Computed values

When the Ir Σ3(111) GB with interstitial H at site 2 is calculated with PET-MAD (a learned potential), the segregation energy per defect is -0.265 eV, the interfacial energy of the grain boundary is -0.601 J m-2 and the excess volume V<sub>ex</sub> is 0.523 Å.
When a Σ11(113) grain boundary in Co with N in hole 1 and Si for its tight atom, in a 2-fold cell is calculated with PET-OMATPES (a learned potential, grain ang: 18, relaxed ang: 13), the segregation energy per defect is -0.259 eV, the interfacial energy of the grain boundary is 0.184 J m-2 and the excess volume V<sub>ex</sub> is 0.806 Å.
We ran PET-MAD (a learned potential) on a Σ19(331) copper grain boundary containing an interstitial silicon impurity at site 1 and found that its segregation energy per defect is -0.0701 eV, its interfacial energy of the grain boundary is 0.831 J m-2 and its excess volume V<sub>ex</sub> is 1.10 Å.
We ran PET-MAD (a learned potential) on the Cu Σ5(210) grain boundary with substitutional O at the loose site and a vacancy at the tight site and found that its segregation energy per defect is -1.07 eV, its interfacial energy of the grain boundary is -0.103 J m-2 and its excess volume V<sub>ex</sub> is 0.671 Å.
When a Σ13(510) Cu grain boundary with C at interstitial site 3 and C substituted at the loose site is calculated with PET-MAD (a learned potential), the segregation energy per defect is -1.04 eV, the interfacial energy of the grain boundary is -0.0968 J m-2 and the excess volume V<sub>ex</sub> is 0.845 Å.
When a Σ19(331) grain boundary in Cu with S in hole 1 and S in hole 2, in a 2-fold cell is calculated with PET-MAD (a learned potential), the segregation energy per defect is -0.729 eV, the interfacial energy of the grain boundary is 0.0730 J m-2 and the excess volume V<sub>ex</sub> is 1.22 Å.
When a Σ13(510) grain boundary in W with Cl in hole 1 is calculated with PET-MAD (a learned potential), the segregation energy per defect is -2.89 eV and the excess volume V<sub>ex</sub> is 0.687 Å.
We ran PET-MAD (a learned potential) on a Σ7(123) molybdenum grain boundary with sulfur replacing the host atom at the small-volume site in a 2-fold cell and found that its segregation energy per defect is -1.64 eV and its excess volume V<sub>ex</sub> is 0.512 Å.